Computed values

r2SCAN predicts that TiTa₂W₃ (space group Amm2) has a cell parameter a of 3.196 angstrom, a b of 4.567 angstrom, a unit cell dimension c of 13.63 angstrom, a density ρ of 16.05 g cm⁻³ and a ⟨d_NN⟩ of 2.749 angstrom.
HSE06 gives Pb3CdS2Se2 (space group R3m) (-4.5% uniaxial strain along [11-20]) a cell parameter a of 4.273 angstrom, a unit cell dimension c of 41.98 angstrom, a density ρ of 7.496 g cm⁻³, a ⟨d_NN⟩ of 2.832 angstrom, a shortest bond length from Pb to its first coordination sphere of 2.787 angstrom and a maximum first-shell bond length around lead of 3.300 angstrom.